When one He atom in borosilicate glass with an atomic ratio B:Si = 4:15 (modeled as Si<sub>30</sub>B<sub>8</sub>O<sub>72</sub>) (at one cell's bottleneck, in a ring of 6 Si, 2 B and 8 O atoms, centred 2.07 Å from the nearest atom of the undisturbed glass, closest contact He to O 2.26 Å) is calculated with transition-state theory on r2SCAN+rVV10 (remark: not checked against measurements; the glass is a bond-switching model; uncertain by an order of magnitude or more; a real film may be far more permeable), the log10 of that cell's dilute-gas permeability in mol/(m s Pa) at 25 °C is -18.0, the log10 of that cell's dilute-gas permeability in mol/(m s Pa) at 200 °C is -16.2, the log10 of that cell's dilute-gas permeability in mol/(m s Pa) at 400 °C is -15.2 and the log10 of that cell's dilute-gas permeability in mol/(m s Pa) at 900 °C is -14.2.

When S diffusion along the (10-13)[1-210] symmetric tilt grain boundary in hcp Ru is calculated with GGA-PBEsol (remark: the same calculation in r2SCAN missed its lab check), the Q along [1-210] (formation + migration) is 2.19 eV, the Q along [30-3-2] (formation + migration) is 3.74 eV, the activation energy difference relative to bulk diffusion, along the easiest direction is -1.04 eV and the lowest grain-boundary diffusion activation energy relative to bulk, including the segregation energy is -2.40 eV.